Simulation summary

hydrogenated amorphous carbon (a-C:H, 36 at.% H, C$_{96}$H$_{54}$ cell), reaction C=C + H2O → C(OH)-CH of one molecule with one C=C bond, at one 1.33 Å bond picked as typical, with the attacked C bonded to 3 C, and the double bond's other C to 3 C at angles of 108° and 125° to the bond, at the transition state
functional: r²SCAN+rVV10
remark: the glass is a bond-switching model; the highest of 2 saddles
Bader charge of the attacked C: 0.02 e
Bader charge of the double bond's other C: -0.03 e
Bader charge of the molecule's O: -1.15 e
Bader charge of the transferred H: 0.14 e